Task: estimate the r²SCAN result for Sr2Nb2O7 (space group Ima2).
Answer: ε_∞ 4.59, wavenumber of the lowest optical phonon at the Γ point 52 cm⁻¹, frequency of the highest optical mode at the Γ point (LO–TO splitting included) 869 cm⁻¹, mean infrared-active phonon frequency 92 cm⁻¹ and ionic part of the dielectric constant (ε_s − ε_∞) 57.0

Q: What does r²SCAN give for BaNb2O3N2 (space group C2/m)?
A: The ε_∞ is 7.36.